| Compound | Space group | Case | Method | Remark | me* [m_0] |
|---|---|---|---|---|---|
| monoclinic Hg4Te2SeS | No. 8 | - | vdW-DF | - | 0.49 |
| GaYO3 | P3m1 | - | mBJ | - | 0.42 |
| monoclinic WMoS3Se | No. 8 | -0.75% biaxial strain in the (100) plane | PBE+D3(BJ) | doubtful | 0.53 |
| CdCO3 | R-3c | on the lattice of MgCO3 | PBE | - | 0.69 |